| Compound | Symmetry | Case | Functional | Electron effective mass [m0] |
|---|---|---|---|---|
| H2O | #102 | - | DFT (LDA) | 0.42 |
| CaCd2P2 | #164 | at 1.5 GPa | DFT-r2SCAN | 0.18 |
| Mo2Se3Te | #156 | - | GLLB-SC | 0.52 |
| MgCdZn2S4 | P3m1 | +0.75% uniaxial strain along [11-20] | DFT-PBE | 0.18 |
| TlO4I | F-43m | - | DFT-PBEsol | 1.37 |
| Cd3MgSn2O8 | #6 | under biaxial strain of +2% in the (100) plane | DFT-PBEsol | 0.17 |
| BaSrTi2O6 | #99 | - | DFT-PBEsol | 0.61 |
| MgCdHF3 | #63 | under biaxial strain of +1% in the (001) plane | GLLB-SC | 1.23 |
| WS2 | - | freestanding sheet | DFT-PBE | 0.31 |
| In2PBr | R3m | - | PBE+D3(BJ) | 0.19 |
| YGaN2 | R-3m | - | DFT-PBE | 0.42 |
| BiSbSeTe2 | - | freestanding sheet, strained +3% along both in-plane axes | DFT-PBE | 0.09 |